Computed values

Calculations on a Re-for-Si substitution (ReSi) in zinc blende SiGe (an ordered alloy, charge 0, spin 1/2, about D2d symmetry, nucleus: Si with 4 Ge at 2.40 to 2.41 Å, 3.94 Å from the atom with the most spin, mean of 4 alike) with HSE06 (remark: the isotropic part lacks core polarization) yield a smallest-magnitude principal value of the ²⁹Si hyperfine tensor of 5.96 MHz, an intermediate-magnitude principal value of the ²⁹Si hyperfine tensor of 6.26 MHz and a largest-magnitude principal value of the ²⁹Si hyperfine tensor of 7.40 MHz.

With HSE06, we obtain for vanadium (V, which isn't a vacancy) on Si's site next to a vacancy of C in 4H-SiC (P63mc) (4H polytype, charge +1, spin 1, on the hexagonal site of C and the hexagonal site of Si, about C3v symmetry, nucleus: Si with 4 C at 1.86 to 1.90 Å, 3.09 Å from the atom with the most spin, mean of 6 alike) (remark: the isotropic part lacks core polarization) a smallest-magnitude principal value of the ²⁹Si hyperfine tensor of -11.6 MHz, an intermediate-magnitude principal value of the ²⁹Si hyperfine tensor of -11.7 MHz and a largest-magnitude principal value of the ²⁹Si hyperfine tensor of -13.6 MHz.